Simulation summary

Task: estimate the r2SCAN result for tetragonal titanium vanadium beryllium germanide TiV₂BeGe (space group I4/mmm, no. 139).
Answer: volume per atom 13.3 A^3/atom